Calculations on PtAu3 (P-6m2) with HISS yield a density of states N(E) averaged over approximately E_F ± 0.2 eV of 0.290 states/eV per atom and a mean Fermi velocity ⟨v_F⟩ of 12.05 10⁵ m/s. Calculations on the (11-20) YNiAl4Ge2 surface (R-3m) (8.1-Å-thick slab) with HSE06 yield a density of states N(E) averaged over approximately E_F ± 0.2 eV of 0.329 states/eV per atom. With PBEsol, we obtain for a (010)-cut slab of NiAgSe3 (slab thickness of about 12 Å, surface indexed in the ordered cell) a density of states N(E) averaged over approximately E_F ± 0.2 eV of 0.662 states/eV per atom. Calculations on a (10-10)-cut slab of TaCrGe (slab thickness of about 12 Å, surface indexed in the ordered cell) with PBEsol yield a density of states N(E) averaged over approximately E_F ± 0.2 eV of 0.624 states/eV per atom, a degree of spin polarisation around E_F of -9.35 % and a largest single-site spin moment (m_max) of 1.946 μ_B. Calculations on the (010) surface of MnFeGe (Pmmn) (7.5 Å film) with HSE06 yield a density of states N(E) averaged over approximately E_F ± 0.2 eV of 0.329 states/eV per atom, a degree of spin polarisation around E_F of -11.68 % and a largest single-site spin moment (m_max) of 4.259 μ_B. Calculations on the (100) CaPtCuGa2 surface (I-4m2) (8.2-Å-thick slab) with vdW-DF-cx yield a density of states N(E) averaged over approximately E_F ± 0.2 eV of 0.411 states/eV per atom. With LDA, we obtain for a (001) film of MoPt6Ni5 (about 11 Å thick ({110} on the underlying tetragonal axes)) a density of states N(E) averaged over approximately E_F ± 0.2 eV of 1.310 states/eV per atom, a degree of spin polarisation around E_F of -27.60 % and a largest single-site spin moment (m_max) of 0.444 μ_B. With PBEsol, we obtain for the (100) MgTi2Ga2 surface (P4/mbm) (10.4-Å-thick slab) a density of states N(E) averaged over approximately E_F ± 0.2 eV of 0.931 states/eV per atom. With vdW-DF3-opt1, we obtain for Zr5AgIn4 (P4/mmm) a density of states N(E) averaged over approximately E_F ± 0.2 eV of 0.667 states/eV per atom. Calculations on MgTaGe (P4/nmm) with r2SCAN yield a density of states N(E) averaged over approximately E_F ± 0.2 eV of 0.363 states/eV per atom. Calculations on Sr5Au4Ge (P4/mmm) with mTASK yield a density of states N(E) averaged over approximately E_F ± 0.2 eV of 0.567 states/eV per atom. With r2SCAN, we obtain for NiCuSn2 (P-3m1) a density of states N(E) averaged over approximately E_F ± 0.2 eV of 0.378 states/eV per atom and a mean Fermi velocity ⟨v_F⟩ of 8.905 10⁵ m/s. With r²SCAN+rVV10, we obtain for the (100) RhCoP surface (P4/nmm) (14.0-Å-thick slab) a density of states N(E) averaged over approximately E_F ± 0.2 eV of 0.835 states/eV per atom. With HSE06, we obtain for Hf2Rh2Au (P4/mbm) (remark: doubtful) a density of states N(E) averaged over approximately E_F ± 0.2 eV of 0.610 states/eV per atom. With LDA, we obtain for the (110) Ti3MoCu2 surface (P4/mmm) (6.7-Å-thick slab) a density of states N(E) averaged over approximately E_F ± 0.2 eV of 1.322 states/eV per atom. With vdW-DF2, we obtain for the (100) surface of D022 TaNi3 (I4/mmm) (5.4 Å film) a density of states N(E) averaged over approximately E_F ± 0.2 eV of 1.099 states/eV per atom.